TiRh5Zn2(100) surface (space group I4/mmm), 3.9 Å thick film by r2SCAN -> calculated electronic band gap 0.00 eV
CuZn2AlS4 (space group I-42m), Ge at the Al position (Ge_Al), 1/5 substitution by r2SCAN -> unit cell dimension a 5.358 Å, cell length c 10.68 Å, average bond length at the dopant site (4 nearest neighbors) 2.418 Å, ΔV_atom/V_atom 1.065 %
Mg5Cu, (10-10)-cut slab, approximately 9 Å in thickness, {11-20}-oriented in the parent hexagonal frame, indium in place of the outermost magnesium by HSE06 -> electronic DOS in a window of about ±0.2 eV centered on the Fermi energy 0.356 states/eV per atom
Pt2NiCu2Al7 (space group Cm), Au substituting for Cu (next to 8 Al), 25% Au by PBEsol (remark: doubtful: differences from other cells or methods may come from unequal k-meshes, smearings or other settings) -> unit cell dimension a 7.107 Å, unit-cell parameter b 4.090 Å, cell length c 13.60 Å